DFT results

[r²SCAN+rVV10] clean (110) facet of W, (cyclopentadienyl)tris(dimethylamido)hafnium adsorbed on a full inhibitor layer of butanoic acid (bound by nPrCOOH → C4H7O* + O* + ½ H2; 4.0 per nm²), less one molecule per cell,, 1.48 nm² of surface per supercell: nearest-neighbor distance from the molecule's C to surface W = 2.25 Å, Hf height of the precursor above the pristine layer's top heavy atom = -1.0 Å, net charge of the adsorbed molecule by Bader charge analysis = -0.65 e